Relaxed structures from a DFT study of Cd on Si's site at the 90° Shockley partial in Si (Fd-3m)

They can include metastable forms and reference structures, such as a clean host or a free molecule. Learned potentials proposed many of the starting structures, and made any amorphous part.

The defect in the dipole's cell (CdSi575, charge -1, net moment 1 μB), relaxed in r2SCAN:
576
Lattice="18.8433 -18.9121 -0.0004 21.0148 18.9121 -0.0003 0 0 15.3992" pbc="T T T"
Si 16.452 -12.989 0.048
Si 23.081 -12.991 0.047
Si 18.668 -12.201 0.041
Si 25.254 -12.158 0.039
Si 11.932 -9.842 0.032
Si 18.64 -9.84 -0.001
Si 14.171 -9.044 0
Si 9.705 -5.784 0.048
Si 30.735 3.4 0.046
Si 30.723 5.81 0.036
Si 32.952 6.673 0.046
Si 26.253 9.065 0.002
Si 21.784 9.854 -0.002
Si 28.493 9.863 0.033
Si 15.162 12.167 0.032
Si 21.75 12.214 0.039
Si 17.335 13.002 0.039
Si 23.965 13.003 0.049
Si 21.003 -16.15 0.102
Si 16.544 -15.35 0.09
Si 7.474 -6.651 0.052
Si 9.696 -3.369 0.069
Si 31.788 -2.893 0.078
Si 5.063 -2.746 0.109
Si 35.345 2.757 0.102
Si 8.646 2.896 0.13
Si 4.337 3.568 0.103
Si 17.233 15.355 0.09
Si 23.866 15.363 0.092
Si 19.41 16.163 0.097
Si 37.929 -0.392 0.186
Si 2.476 0.405 0.192
Si 35.664 0.397 0.238
Si 31.396 -0.601 0.273
Si 4.734 -0.39 0.261
Si 9.089 0.618 0.534
Si 11.36 0.627 1.425
Cd 29.133 -0.53 1.606
Si 15.749 -0.397 1.692
Si 24.706 0.405 1.709
Si 26.46 -3.609 1.836
Si 13.152 -3.473 1.825
Si 19.912 -3.54 1.83
Si 15.454 -2.742 1.821
Si 22.15 -2.734 1.823
Si 22.436 -0.385 1.756
Si 18.012 0.393 1.755
Si 18.289 2.743 1.816
Si 24.983 2.752 1.826
Si 11.776 2.908 1.785
Si 20.526 3.549 1.829
Si 27.28 3.488 1.837
Si 13.992 3.591 1.804
Si 14.054 5.929 1.844
Si 21.941 -9.852 1.921
Si 15.292 -9.84 1.93
Si 28.519 -9.799 1.868
Si 17.525 -9.056 1.919
Si 24.135 -9.05 1.913
Si 30.729 -6.794 1.863
Si 17.563 -6.692 1.878
Si 24.159 -6.711 1.876
Si 13.086 -5.853 1.88
Si 19.797 -5.9 1.87
Si 26.356 -5.937 1.857
Si 28.673 -2.99 1.869
Si 20.633 5.909 1.868
Si 27.337 5.867 1.881
Si 16.259 6.701 1.865
Si 22.865 6.703 1.879
Si 9.685 6.797 1.862
Si 16.279 9.045 1.905
Si 22.897 9.067 1.918
Si 11.904 9.804 1.866
Si 18.475 9.854 1.916
Si 25.127 9.855 1.931
Si 17.686 -16.143 2.021
Si 19.884 -15.352 2.019
Si 13.081 -13.021 1.979
Si 19.781 -12.997 1.972
Si 15.31 -12.212 1.967
Si 21.978 -12.204 1.966
Si 10.814 -9.022 1.959
Si 10.828 -6.618 1.961
Si 32.903 -5.977 1.959
Si 6.316 -5.882 1.982
Si 32.837 -3.644 2.018
Si 6.243 -3.511 2.021
Si 34.969 -2.762 2.022
Si 8.465 -2.647 2.03
Si 31.926 2.653 2.011
Si 5.436 2.769 2.038
Si 34.155 3.515 2.014
Si 7.565 3.659 2.042
Si 7.506 5.991 1.97
Si 29.596 6.632 1.955
Si 29.609 9.036 1.958
Si 18.436 12.209 1.958
Si 25.103 12.225 1.968
Si 20.634 13.005 1.968
Si 20.528 15.361 2.014
Si 22.725 16.154 2.023
Si 1.402 -0.398 2.108
Si 39.006 0.409 2.102
Si 34.549 -0.423 2.166
Si 5.803 0.422 2.21
Si 32.226 0.294 2.277
Si 8.084 -0.31 2.393
Si 12.377 -0.305 3.42
Si 14.672 0.403 3.592
Si 27.887 0.415 3.564
Si 25.426 -2.736 3.734
Si 12.027 -2.646 3.742
Si 19.091 -0.4 3.686
Si 25.675 -0.377 3.673
Si 21.348 0.407 3.689
Si 15 2.746 3.72
Si 17.222 3.537 3.744
Si 10.773 3.756 3.736
Si 18.636 -9.844 3.85
Si 25.222 -9.833 3.842
Si 20.851 -9.051 3.841
Si 27.418 -9.059 3.799
Si 14.199 -6.667 3.809
Si 20.885 -6.691 3.802
Si 27.422 -6.742 3.782
Si 29.656 -6.117 3.812
Si 16.455 -5.902 3.797
Si 23.098 -5.888 3.793
Si 29.654 -3.834 3.78
Si 16.558 -3.539 3.751
Si 23.208 -3.53 3.757
Si 18.821 -2.751 3.751
Si 28.344 2.707 3.808
Si 21.614 2.76 3.751
Si 23.875 3.551 3.756
Si 17.325 5.893 3.785
Si 23.972 5.914 3.799
Si 10.779 6.061 3.775
Si 13 6.735 3.773
Si 19.539 6.699 3.797
Si 26.226 6.685 3.813
Si 13.001 9.054 3.794
Si 19.57 9.058 3.836
Si 15.196 9.835 3.833
Si 21.784 9.854 3.847
Si 16.543 -15.353 3.937
Si 16.449 -12.992 3.897
Si 23.079 -12.995 3.897
Si 18.665 -12.205 3.89
Si 25.252 -12.164 3.89
Si 11.927 -9.848 3.883
Si 14.167 -9.048 3.85
Si 7.474 -6.652 3.902
Si 9.706 -5.785 3.898
Si 9.697 -3.369 3.918
Si 35.343 2.755 3.946
Si 30.699 3.377 3.914
Si 30.708 5.794 3.895
Si 32.94 6.664 3.899
Si 26.253 9.064 3.851
Si 28.493 9.862 3.882
Si 15.161 12.17 3.876
Si 21.75 12.214 3.887
Si 17.334 13.003 3.887
Si 23.965 13.004 3.898
Si 17.232 15.356 3.937
Si 23.867 15.362 3.94
Si 19.409 16.163 3.944
Si 21.002 -16.152 3.951
Si 31.754 -2.9 3.966
Si 5.064 -2.746 3.958
Si 37.916 -0.394 4.021
Si 2.476 0.403 4.039
Si 8.647 2.896 3.98
Si 4.335 3.566 3.953
Si 4.734 -0.391 4.109
Si 35.644 0.394 4.066
Si 31.263 -0.621 4.322
Si 9.092 0.618 4.384
Si 29.011 -0.609 5.283
Si 11.362 0.627 5.274
Si 15.749 -0.398 5.542
Si 28.641 -2.904 5.638
Si 22.377 -0.382 5.637
Si 18.012 0.393 5.606
Si 24.615 0.417 5.598
Si 11.776 2.908 5.635
Si 28.52 -9.805 5.721
Si 30.749 -6.83 5.738
Si 17.559 -6.693 5.728
Si 24.164 -6.696 5.722
Si 13.086 -5.853 5.73
Si 19.791 -5.902 5.722
Si 26.369 -5.929 5.7
Si 26.429 -3.59 5.664
Si 13.152 -3.473 5.675
Si 19.901 -3.543 5.684
Si 15.454 -2.743 5.67
Si 22.135 -2.736 5.677
Si 18.289 2.742 5.666
Si 24.961 2.763 5.688
Si 20.525 3.549 5.679
Si 27.249 3.544 5.717
Si 13.992 3.591 5.654
Si 14.054 5.929 5.694
Si 20.632 5.909 5.717
Si 16.259 6.701 5.714
Si 22.864 6.704 5.729
Si 9.685 6.793 5.714
Si 11.912 9.776 5.733
Si 13.085 -13.018 5.828
Si 19.783 -12.995 5.821
Si 15.313 -12.211 5.816
Si 21.98 -12.2 5.815
Si 15.292 -9.839 5.78
Si 21.945 -9.846 5.771
Si 17.524 -9.056 5.769
Si 10.813 -9.02 5.809
Si 24.141 -9.04 5.761
Si 10.828 -6.616 5.811
Si 32.915 -5.987 5.811
Si 6.317 -5.882 5.832
Si 27.321 5.906 5.758
Si 7.506 5.988 5.821
Si 29.591 6.638 5.81
Si 16.28 9.045 5.753
Si 29.608 9.041 5.809
Si 22.897 9.067 5.768
Si 18.475 9.854 5.765
Si 25.128 9.855 5.781
Si 18.437 12.209 5.805
Si 25.104 12.225 5.816
Si 20.634 13.005 5.817
Si 17.687 -16.143 5.868
Si 19.886 -15.351 5.867
Si 32.853 -3.652 5.871
Si 6.244 -3.511 5.869
Si 34.981 -2.761 5.875
Si 8.466 -2.647 5.879
Si 39 0.408 5.939
Si 31.946 2.657 5.862
Si 5.436 2.768 5.888
Si 34.169 3.52 5.86
Si 7.566 3.658 5.893
Si 20.528 15.361 5.861
Si 22.725 16.156 5.87
Si 1.399 -0.398 5.952
Si 34.596 -0.414 6.026
Si 5.806 0.422 6.057
Si 8.086 -0.31 6.242
Si 32.307 0.31 6.174
Si 12.377 -0.305 7.27
Si 28.047 0.306 7.285
Si 14.673 0.402 7.443
Si 25.748 -0.392 7.463
Si 27.423 -9.051 7.647
Si 27.425 -6.73 7.629
Si 29.645 -6.054 7.629
Si 16.453 -5.903 7.648
Si 23.101 -5.886 7.642
Si 29.645 -3.746 7.59
Si 16.554 -3.54 7.604
Si 23.205 -3.529 7.604
Si 18.814 -2.752 7.605
Si 25.427 -2.738 7.582
Si 12.028 -2.646 7.592
Si 19.07 -0.399 7.55
Si 21.315 0.412 7.562
Si 15 2.744 7.57
Si 28.389 2.658 7.597
Si 21.603 2.764 7.608
Si 17.223 3.535 7.595
Si 23.863 3.558 7.615
Si 10.773 3.754 7.587
Si 17.326 5.892 7.634
Si 10.78 6.058 7.627
Si 13.003 6.724 7.631
Si 19.539 6.698 7.647
Si 16.453 -12.988 7.746
Si 23.082 -12.991 7.746
Si 18.669 -12.202 7.74
Si 25.255 -12.159 7.739
Si 11.928 -9.847 7.732
Si 18.638 -9.841 7.699
Si 25.226 -9.825 7.691
Si 14.168 -9.047 7.7
Si 20.853 -9.048 7.69
Si 14.198 -6.667 7.66
Si 20.886 -6.689 7.651
Si 9.706 -5.783 7.748
Si 30.715 5.8 7.742
Si 23.965 5.922 7.656
Si 26.213 6.71 7.679
Si 32.946 6.666 7.748
Si 13.008 9.04 7.656
Si 19.57 9.057 7.684
Si 26.247 9.082 7.711
Si 15.2 9.83 7.684
Si 21.784 9.853 7.697
Si 28.492 9.867 7.734
Si 15.17 12.164 7.728
Si 21.752 12.214 7.735
Si 17.341 13 7.738
Si 23.965 13.006 7.745
Si 21.005 -16.15 7.799
Si 16.55 -15.348 7.786
Si 7.474 -6.648 7.752
Si 9.697 -3.368 7.769
Si 31.776 -2.891 7.81
Si 5.065 -2.745 7.806
Si 35.353 2.759 7.795
Si 8.646 2.895 7.83
Si 30.722 3.382 7.756
Si 4.338 3.569 7.801
Si 17.242 15.354 7.789
Si 23.868 15.364 7.787
Si 19.417 16.163 7.794
Si 37.939 -0.392 7.873
Si 2.481 0.405 7.88
Si 35.68 0.401 7.922
Si 4.737 -0.39 7.955
Si 31.328 -0.609 8.185
Si 9.089 0.617 8.235
Si 29.069 -0.615 9.126
Si 11.36 0.625 9.125
Si 15.743 -0.397 9.399
Si 24.684 0.406 9.417
Si 26.44 -3.58 9.514
Si 13.151 -3.473 9.526
Si 19.907 -3.54 9.534
Si 28.657 -2.898 9.499
Si 15.453 -2.743 9.524
Si 22.143 -2.734 9.527
Si 22.42 -0.384 9.467
Si 18.003 0.394 9.469
Si 18.285 2.744 9.52
Si 24.975 2.755 9.528
Si 11.776 2.906 9.486
Si 27.277 3.49 9.532
Si 13.993 3.584 9.505
Si 20.52 3.552 9.536
Si 14.058 5.919 9.547
Si 15.295 -9.836 9.629
Si 21.949 -9.842 9.62
Si 28.521 -9.799 9.569
Si 17.527 -9.053 9.619
Si 24.145 -9.035 9.611
Si 30.736 -6.786 9.565
Si 17.563 -6.69 9.578
Si 24.169 -6.69 9.572
Si 13.086 -5.852 9.581
Si 19.796 -5.899 9.572
Si 26.375 -5.92 9.551
Si 20.628 5.911 9.571
Si 27.335 5.873 9.583
Si 16.261 6.696 9.564
Si 22.859 6.707 9.584
Si 9.686 6.797 9.563
Si 16.284 9.039 9.602
Si 22.894 9.071 9.621
Si 11.905 9.808 9.569
Si 18.478 9.851 9.615
Si 25.121 9.87 9.634
Si 17.696 -16.139 9.717
Si 19.892 -15.346 9.716
Si 13.091 -13.013 9.677
Si 19.787 -12.991 9.67
Si 15.318 -12.207 9.665
Si 21.984 -12.196 9.664
Si 10.813 -9.021 9.658
Si 10.827 -6.617 9.661
Si 32.918 -5.985 9.657
Si 6.315 -5.879 9.682
Si 32.86 -3.654 9.72
Si 6.243 -3.508 9.72
Si 34.989 -2.76 9.722
Si 8.465 -2.646 9.73
Si 31.959 2.662 9.711
Si 5.435 2.77 9.738
Si 34.18 3.527 9.708
Si 7.565 3.66 9.742
Si 7.507 5.992 9.67
Si 29.595 6.636 9.656
Si 29.608 9.041 9.658
Si 18.443 12.205 9.655
Si 25.099 12.236 9.669
Si 20.639 13.004 9.666
Si 20.535 15.359 9.71
Si 22.731 16.155 9.72
Si 1.417 -0.396 9.798
Si 39.029 0.414 9.783
Si 34.63 -0.409 9.873
Si 5.8 0.423 9.908
Si 32.351 0.321 10.034
Si 8.082 -0.31 10.093
Si 12.373 -0.306 11.122
Si 28.07 0.316 11.11
Si 25.774 -0.39 11.313
Si 14.667 0.401 11.297
Si 25.439 -2.735 11.435
Si 12.025 -2.646 11.443
Si 19.096 -0.399 11.395
Si 21.358 0.407 11.405
Si 14.999 2.742 11.424
Si 28.401 2.663 11.446
Si 17.22 3.537 11.448
Si 10.772 3.756 11.436
Si 18.642 -9.838 11.549
Si 25.228 -9.822 11.541
Si 14.17 -9.045 11.55
Si 20.856 -9.045 11.54
Si 27.424 -9.046 11.496
Si 14.201 -6.664 11.51
Si 20.891 -6.686 11.501
Si 27.429 -6.725 11.481
Si 29.649 -6.047 11.482
Si 16.457 -5.9 11.498
Si 23.106 -5.882 11.493
Si 29.654 -3.738 11.458
Si 16.56 -3.538 11.455
Si 23.216 -3.525 11.455
Si 18.824 -2.75 11.457
Si 21.614 2.76 11.454
Si 23.876 3.547 11.463
Si 17.324 5.894 11.487
Si 23.971 5.913 11.501
Si 10.779 6.06 11.475
Si 13 6.731 11.471
Si 19.537 6.7 11.5
Si 26.22 6.697 11.505
Si 13.004 9.05 11.49
Si 19.569 9.059 11.538
Si 26.25 9.074 11.547
Si 15.201 9.825 11.529
Si 16.558 -15.343 11.635
Si 16.459 -12.984 11.595
Si 23.082 -12.99 11.597
Si 18.673 -12.198 11.59
Si 25.255 -12.157 11.589
Si 11.931 -9.844 11.581
Si 7.473 -6.649 11.601
Si 9.705 -5.783 11.598
Si 9.695 -3.368 11.619
Si 35.365 2.764 11.642
Si 30.731 3.389 11.602
Si 30.718 5.804 11.59
Si 32.95 6.67 11.597
Si 21.783 9.856 11.55
Si 28.492 9.866 11.581
Si 15.173 12.157 11.572
Si 21.75 12.216 11.589
Si 17.343 12.997 11.585
Si 23.964 13.008 11.601
Si 17.247 15.349 11.635
Si 23.866 15.366 11.643
Si 19.421 16.161 11.64
Si 21.003 -16.15 11.651
Si 31.79 -2.891 11.658
Si 5.064 -2.744 11.659
Si 37.972 -0.39 11.711
Si 2.474 0.405 11.74
Si 8.645 2.896 11.68
Si 4.337 3.569 11.653
Si 4.733 -0.389 11.81
Si 35.732 0.411 11.752
Si 31.365 -0.602 12.021
Si 9.087 0.619 12.085
Si 29.111 -0.601 12.947
Si 11.357 0.627 12.976
Si 15.749 -0.399 13.244
Si 22.452 -0.387 13.322
Si 18.012 0.393 13.309
Si 24.734 0.399 13.289
Si 11.774 2.908 13.336
Si 28.52 -9.799 13.419
Si 30.74 -6.803 13.41
Si 17.566 -6.688 13.428
Si 24.174 -6.686 13.423
Si 13.087 -5.852 13.43
Si 19.8 -5.897 13.422
Si 26.38 -5.914 13.403
Si 26.456 -3.572 13.368
Si 13.152 -3.472 13.375
Si 19.917 -3.538 13.385
Si 28.672 -2.877 13.369
Si 15.454 -2.743 13.372
Si 22.158 -2.734 13.382
Si 18.289 2.743 13.368
Si 24.989 2.753 13.38
Si 20.526 3.549 13.382
Si 27.275 3.519 13.37
Si 13.99 3.592 13.354
Si 14.053 5.93 13.394
Si 20.632 5.909 13.419
Si 27.334 5.893 13.42
Si 16.258 6.702 13.416
Si 22.865 6.703 13.43
Si 9.685 6.797 13.412
Si 11.907 9.797 13.412
Si 13.097 -13.006 13.526
Si 19.785 -12.992 13.522
Si 15.322 -12.202 13.515
Si 21.983 -12.196 13.515
Si 15.298 -9.832 13.479
Si 21.95 -9.841 13.471
Si 17.53 -9.05 13.469
Si 10.815 -9.019 13.508
Si 24.146 -9.032 13.462
Si 10.828 -6.615 13.51
Si 32.921 -6.001 13.499
Si 6.316 -5.882 13.533
Si 7.506 5.991 13.52
Si 29.596 6.642 13.503
Si 16.279 9.046 13.455
Si 29.61 9.043 13.506
Si 22.897 9.067 13.469
Si 18.475 9.854 13.467
Si 25.127 9.855 13.481
Si 18.437 12.208 13.509
Si 25.103 12.225 13.518
Si 20.634 13.006 13.519
Si 17.688 -16.14 13.572
Si 19.887 -15.348 13.569
Si 32.866 -3.675 13.562
Si 6.242 -3.51 13.571
Si 34.99 -2.766 13.563
Si 8.464 -2.647 13.58
Si 31.973 2.679 13.553
Si 5.435 2.769 13.588
Si 34.189 3.536 13.556
Si 7.565 3.66 13.592
Si 20.529 15.363 13.564
Si 22.725 16.157 13.575
Si 1.402 -0.396 13.66
Si 34.685 -0.408 13.684
Si 39.006 0.41 13.653
Si 5.801 0.423 13.76
Si 32.446 0.352 13.819
Si 8.082 -0.31 13.943
Si 28.15 0.411 14.868
Si 12.376 -0.305 14.97
Si 14.671 0.403 15.142
Si 19.093 -0.399 15.238
Si 25.864 -0.385 15.188
Si 21.352 0.407 15.241
Si 27.423 -9.045 15.346
Si 27.429 -6.724 15.334
Si 29.651 -6.051 15.316
Si 16.457 -5.9 15.348
Si 23.111 -5.88 15.345
Si 29.652 -3.75 15.326
Si 16.559 -3.538 15.302
Si 23.239 -3.519 15.309
Si 18.822 -2.75 15.302
Si 25.473 -2.732 15.302
Si 12.027 -2.646 15.292
Si 14.999 2.746 15.27
Si 28.409 2.712 15.276
Si 21.617 2.759 15.301
Si 17.222 3.537 15.295
Si 23.878 3.549 15.307
Si 10.772 3.757 15.286
Si 17.325 5.894 15.335
Si 23.973 5.913 15.349
Si 10.778 6.061 15.325
Si 12.999 6.734 15.323
Si 19.539 6.699 15.347
Si 13.001 9.053 15.343
Si 25.227 -9.824 15.391
Si 20.856 -9.045 15.391
Si 14.202 -6.664 15.359
Si 20.895 -6.685 15.351
Si 26.226 6.686 15.361
Si 19.57 9.058 15.386
Si 15.196 9.833 15.385
